Crystal, Symmetry, Theory, Remark, Formation enthalpy [eV atom⁻¹], experiment
samarium copper germanide (SmCuGe), "P4/nmm, tetragonal", DFT-PBEsol, not the ground state, -0.55, -
Fe₂Co₃Al intermetallic, "P3̄m1, trigonal", DFT (r2SCAN), doubtful: it includes the strain energy of another functional's geometry, -0.36, -
lithium aluminum oxide (LiAlO₂), "Cm, monoclinic", DFT-PBEsol, -, -2.67, LiAlO2 (phase not stated): formation enthalpy = -1190 kJ/mol (298 K)
EuMg₅ intermetallic, "P6/mmm, hexagonal", DFT (r2SCAN), -, -0.05, -
lithium vanadium lead oxide (LiVPb₂O₆), "R3, rhombohedral", DFT-PBEsol, -, -1.67, -
titanium rhodium zinc germanide (TiRh₄Zn₂Ge), "P4/mmm, tetragonal", DFT (r2SCAN), -, -0.72, -
TiFeNiAl intermetallic, "F4̄3m, cubic", DFT-PBEsol, -, -0.56, -
lead cadmium selenide (PbCdSe₂), "Pmmn, orthorhombic", vdW-DF3-opt2, -, -0.43, -
Ir8Ge, I4/mmm, DFT (r2SCAN), doubtful: it includes the strain energy of another functional's geometry, 0.11, -
platinum(II) sulfide (PtS), "P6₃mc, hexagonal", SOGGA, doubtful: it relaxed to a cell whose proportions differ from the given one's by over 8%, -0.01, "PtS (cooperite (B17), P42/mmc): formation enthalpy = -83.1 kJ/mol, or -0.431 eV/atom (298 K)"
ordered TiMnIrGa₀.₅Al₀.₅, "P4̄m2, tetragonal", DFT (LDA), -, -0.64, -
SrAu3Pb, P4/nmm, SevenNet-0 (machine-learned potential), -, -0.37, -